Simulation summary

orthorhombic As₂GaIn₃Sb₂ (Amm2) / HISS+SOC / electron effective mass 0.05 m_e
orthorhombic C₃MoTi₃ (Cmcm), substitutional S on the C site (S_C) (site 2 of 2), substituted fraction x = 1/12 / DFT-r2SCAN / density of states within about 0.4 eV of the Fermi level 0.377 states/eV per atom
orthorhombic Ga₄PdPtSc₂(010) surface (Amm2), d_slab = 6.3 Å / DFT-HSE06 / density of states within about 0.2 eV of the Fermi level 0.525 states/eV per atom
tetragonal Cu₈Ni₄Sr (I4/mmm), substitutional Co on the Cu site (Co_Cu) (9-fold site), x_Co = 3.12% / DFT-PBEsol (remark: doubtful) / net spin moment of the cell 1.952 μB